hydrated C3H6NO2S⁻ ion in solution, singlet, protonated at thiol S; ligand, in any protonation state: L-cysteinate by B3LYP-D4/C-PCM with no outer waters → max. harmonic vib. freq. 3554 cm-1
Zn(C2H7NO)(OH)(H2O)⁺ (aq), distorted tetrahedral, singlet, ligand bound by 1 alcohol OH and 1 amine N, protonated at coordinated alcohol O; ligand, in any protonation state: ethanolamine by B3LYP-D4/C-PCM with no outer waters → max. harmonic vib. freq. 3811 cm-1
aqueous [Fe(SO3)(H2O)5]⁺, octahedral, sextet, ligand bound by 1 O; ligand, in any protonation state: sulfite by B3LYP-D4/C-PCM with no outer waters → max. harmonic vib. freq. 3816 cm-1
[La(C2H3O2)(H2O)8]2+ cation in aqueous media, tricapped trigonal prismatic, singlet, ligand bound by 1 carboxyl O; ligand, in any protonation state: acetate by B3LYP-D4/C-PCM with no outer waters → max. harmonic vib. freq. 3842 cm-1